Computed values

1. RuAl (CsCl-type) Σ9[1-10](221) STGB with Ni on Al sites, 1.25 solutes per nm² of boundary: DFT-r2SCAN (remark: not checked against measurements) E_seg (best site, relative to the matching site in bulk RuAl, negative if bound) -0.20 eV